Simulation summary

trigonal Y3ScC2Se2 (P3m1, trigonal); TPSS; calculated band gap: 0.00 eV
orthorhombic Sc2ZrIn (Pmm2, orthorhombic); LDA; heat of formation: -0.26 eV/atom
rhombohedral ordered AlP0.4As0.4Sb0.2 (R3m, rhombohedral); LDA (remark: without LO-TO splitting); highest-frequency Γ mode without LO–TO splitting: 449 1/cm
rhombohedral ordered Sn0.25Ge0.375Si0.375 (R3m, rhombohedral); LDA (remark: doubtful: it includes the strain energy of another functional's geometry); heat of formation: 0.10 eV/atom
tetragonal Be2ZnSe2Te (I-4m2, tetragonal); HSEsol; calculated minimum direct band gap: 3.029 eV
trigonal V2Fe (P-3m1, trigonal); PET-OMat-S (machine-learned potential); stiffness matrix element C44: 106.4 GPa; Poisson's ratio (Voigt–Reuss–Hill average): 0.311; longitudinal acoustic velocity (polycrystalline average): 6.587 km s⁻¹; speed of sound (shear waves, polycrystal): 3.453 km s⁻¹; Debye temperature from elastic constants: 500.0 K
tetragonal Ba2AuTlO4 (P4/mmm, tetragonal); LAK (remark: doubtful: it includes the strain energy of another functional's geometry); heat of formation: -1.78 eV/atom
tetragonal V2Sn (I4/mmm, tetragonal), ε_biax = +1% in the (100) plane; PBEsol; lowest ω_opt(Γ) (< 0 if imaginary): 172.4 1/cm
TaPd (P4/nmm), +0.8% uniaxial strain along [100]; EAM (force field); average volume per atom: 17.2 Å^3/atom
TaAg2Cu3 (P4mm), at 8 GPa; HSEsol+SOC; average volume per atom: 13.6 Å^3/atom
hexagonal Hf6SeS5 (P-62m, hexagonal); r2SCAN; heat of formation: -1.50 eV/atom
hexagonal TiVB4 (P6/mmm, hexagonal), 1/1 superlattice; r2SCAN (remark: doubtful: two programs disagree under PBEsol); phonon contribution to the basal-plane electrical resistivity at 300 K: 7.646 μΩ·cm; phonon-limited electrical resistivity ρc at 300 K: 8.932 μΩ·cm
hexagonal CdS, uniaxially strained by +1% along [11-20]; RS-DDH; calculated band gap: 2.26 eV; vs measured: unstrained CdS (hexagonal, P63mc): band gap = 2.42 eV
tetragonal Co2CuSi2 (P4/mbm, tetragonal); PBEsol; bulk modulus K: 217 GPa
monoclinic Ni2InF8 (C2/m, monoclinic); r2SCAN+rVV10 (remark: not the ground state; without LO-TO splitting); highest-frequency Γ mode without LO–TO splitting: 617 1/cm
trigonal V3S4Se2 (P3m1, trigonal); LDA (remark: doubtful: it includes the strain energy of another functional's geometry); heat of formation: -0.91 eV/atom